First-principles data

1. Cs<sub>2</sub>HfCl<sub>4</sub>Br<sub>2</sub> [C2/m], (100) face, 12.7 Å film: HSE06 electron affinity 1.88 eV